First-principles data

a-SiO2 (4.1 OH/nm²), butylamine adsorbed, cell footprint 1.45 nm² by optB88-vdW//r2SCAN+rVV10 (remark: not checked against measurements; one patch of a glass that a learned potential made; the slab has a lower form) -> molecular adsorption energy (negative if bound) -1.50 eV